Task: estimate the VASP (PBEsol with hybrid band edges) result for WS2, doped with 10^20.7 cm⁻³ Nb, grown at 1050 °C with anion share 0.87 (remark: an upper limit).
Answer: log10 of the number of compensating elementary charges per cm³ 12

Q: What does r2SCAN+rVV10 give for Tl2C2O5 [C2/c]?
A: The mass per unit volume is 6.31 g cm⁻³, the energy relative to competing phases is 31 meV/atom and the cohesive energy (E_coh) is 5.08 eV per atom.

Q: What does DFT (r2SCAN) give for Er2Ni2I [No. 166]?
A: The mass per unit volume is 8.45 g cm⁻³, the energy relative to competing phases is 46 meV/atom and the DOS at the Fermi level is 0.71 per eV per atom.

Q: What does r2SCAN+rVV10 give for ScCl [No. 166]?
A: The interlayer sliding barrier is 0.97 meV Å⁻² and the interlayer sliding barrier (at the harder gap if there are two) is 0.97 meV Å⁻².

Q: What does DFT (r2SCAN) give for Mg2AlO2(BO3) [No. 10]?
A: The mass per unit volume is 3.34 g cm⁻³, the energy relative to competing phases is 82 meV/atom and the cohesive energy (E_coh) is 5.99 eV per atom.

Task: estimate the PBE hop and exchange barriers with kinetic Monte Carlo result for Au on the Pd(100) seed (0.1 ML/s deposition at 365 K).
Answer: atoms entering the seed layer via the exchange mechanism 0.0 %

Task: estimate the hybrid DFT (HSE06) result for CaSeO4 [No. 88].
Answer: calculated band gap 5.78 eV

Task: estimate the DFT (r2SCAN) result for the point defect V_{Se}^{0} in LaCuSe2 [No. 14] (Se-rich limit).
Answer: E_f 3.56 eV